Compound, Symmetry, System, Theory, Remark, Result
Rh2NiAl3, P4/mmm, -, PET-MAD-S 1.6 (machine-learned potential), -, volume 12.8 Å³/atom
cubic Pd7La, #225, "Pd_{La}^0, 32-atom supercell, Pd-rich conditions", BEEF-vdW, doubtful: it includes the strain energy of another functional's geometry, E_form 0.20 eV
trigonal Rh5Te8, #164, "P_{Te} (3-fold site), site fraction 1/16", HLE17, -, D(E) averaged from about 0.4 eV below to about 0.4 eV above EF 0.596 states/eV per atom
monoclinic InBr3, #12, "two-dimensional (2D) nanosheet, 3-layer slab", HSE06+D3, -, calculated lowest direct bandgap 4.043 eV
cubic Cu4PdSc, #216, -, r²SCAN, -, D(E) averaged from about 0.4 eV below to about 0.4 eV above EF 0.522 states/eV per atom
monoclinic Cu5Pt, #8, -, optB88-vdW, -, D(E) averaged from about 0.4 eV below to about 0.4 eV above EF 0.363 states/eV per atom
rhombohedral Zn4CdMgS6, #146, "Ga_{Cd}, site fraction 1/4", r2SCAN+D4, "doubtful: the moment doesn't fit the electron count, so bands are partly filled on this k-mesh", net spin magnetization integrated over the cell 0.750 Bohr magnetons; highest spin magnetic moment among all atomic sites 0.212 Bohr magnetons
rhombohedral YbCsCl3, #166, "K_{Cs}, site fraction 1/7", PET-OMat-S (machine-learned potential), -, substitution energy 0.37 eV
monoclinic Sn6Au2Pd (100) surface, #12, 15.1 Å thick film, HSE06, -, D(E) averaged from about 0.2 eV below to about 0.2 eV above EF 0.396 states/eV per atom
triclinic ReAgKBrCl5, #1, -, r2SCANh, -, highest spin magnetic moment among all atomic sites 2.572 Bohr magnetons
tetragonal Sc5CN4 (100) surface, #87, 10.7 Å thick film, HISS, -, work function 4.13 eV
Ag4Al3, R3, "neutral H interstitial, 28-atom cell, Ag-rich", LDA, doubtful: it includes the strain energy of another functional's geometry, E_form 0.38 eV
Pd2Se3, R-3c, "(0001) surface, 5.5 Å film", PBEsol, -, surface energy σ 0.64 J/m2
hexagonal InSc4GeC2, #187, -, LDA, doubtful: it includes the strain energy of another functional's geometry, formation enthalpy -0.66 eV atom⁻¹
CaCu2O4, Pmna, "P substituting for O (site 1 of 2), 1 in 16", PBEsol, -, net spin magnetization integrated over the cell 1 Bohr magnetons; highest spin magnetic moment among all atomic sites 0.379 Bohr magnetons
tetragonal Zn3Pd2Ti, #99, -, HSE06, doubtful: it includes the strain energy of another functional's geometry, formation enthalpy -0.50 eV atom⁻¹
RbCuO2, Cmcm, "(100) surface, 12.1 Å film", r²SCAN, -, calculated Eg 0.66 eV
triclinic Al2Ga5InN4P4, #1, -, LDA, doubtful: it includes the strain energy of another functional's geometry, formation enthalpy -0.48 eV atom⁻¹
tetragonal MnMgSi (100) surface, #129, 3.8 Å thick film, HSE06, doubtful: the result may owe much to the strain of another method's geometry, highest spin magnetic moment among all atomic sites 3.545 Bohr magnetons
La2AsSb, P63/mmc, "(11-20) surface, 6.6 Å film", WC, -, ionization energy 3.18 eV
cubic CuNb3, #223, -, HSE06, -, D(E) averaged from about 0.4 eV below to about 0.4 eV above EF 0.971 states/eV per atom
ScTaCr4, F-43m, "Mo substituting for Ta, 25% Mo", WC, -, D(E) averaged from about 0.4 eV below to about 0.4 eV above EF 0.648 states/eV per atom
orthorhombic AgCu2Pd6V3, #65, -, PET-MAD-S 1.6 (machine-learned potential), -, "speed of sound (shear waves, polycrystal) 2.543 km s⁻¹; elastic-constant Debye temperature TD 349.5 K"
La3PSe2, C2/m, -, BEEF-vdW, -, D(E) averaged from about 0.4 eV below to about 0.4 eV above EF 0.551 states/eV per atom